First-principles data

Formula; Symmetry; System; Theory; Static permittivity, as AMSET was given it; Polar phonon's effective energy [meV]
tetragonal silver cadmium aluminum selenide (AgCd2AlSe4); No. 121; -; phonons at Γ and the response to a field (r²SCAN+rVV10); 9.3; 25
CsPO3; P21/c; -; phonons at Γ and the response to a field (r²SCAN+rVV10); 5.6; 31
orthorhombic cesium lutetium zinc telluride (CsLuZnTe3); No. 63; -; phonons at Γ and the response to a field (r²SCAN+rVV10); 11.2; 16
monoclinic ZnIn2TeS3; No. 10; -; phonons at Γ and the response to a field (r²SCAN+rVV10); 10.9; 31
chalcopyrite AgGaTe2; -; -; phonons at Γ and the response to a field (r²SCAN+rVV10); 12.0; 23
HgCd4Ga2Se8; I-4m2; temperature: 600, bands: hse06, carriers: electrons, doping: 19; phonons at Γ and the response to a field (r²SCAN+rVV10); 11.6; 18
monoclinic Tl2BiSbTe4; No. 10; -; phonons at Γ and the response to a field (r²SCAN+rVV10); 151.7; 14
orthorhombic cadmium beryllium selenide (CdBe2Se3); No. 43; -; phonons at Γ and the response to a field (r²SCAN+rVV10); 8.9; 37
tetragonal strontium bismuth oxide (Sr4Bi2O); No. 107; -; phonons at Γ and the response to a field (r²SCAN+rVV10); 21.4; 20
orthorhombic sodium cadmium chloride (Na3Cd2Cl7); No. 36; -; phonons at Γ and the response to a field (r²SCAN); 9.8; 22
orthorhombic strontium cerium oxide (Sr2CeO4); No. 55; -; phonons at Γ and the response to a field (r²SCAN); 15.2; 59
tetragonal ordered Mg0.5Zn0.5S; No. 122; temperature: 600, bands: hse06, carriers: holes, doping: 19; phonons at Γ and the response to a field (r²SCAN+rVV10); 7.3; 47